{"compound": "gas-phase electron–SnOF2 collision process yielding the SnF2⁺ fragment ion, a neutral O atom and 2 free electrons", "method": "PBE0-D3(BJ)//ωB97X-D3(BJ)", "remark": "not checked against measurements", "0 K thermochemical threshold energy [eV]": 12.77}
{"compound": "gas-phase dissociative ionization e⁻ + SnCl(NMe2)2 → Sn(NMe2)2 + Cl⁺ + 2 e⁻", "method": "r2SCAN-D4//ωB97X-D3(BJ)", "remark": "not checked against measurements", "0 K thermochemical threshold energy [eV]": 15.57}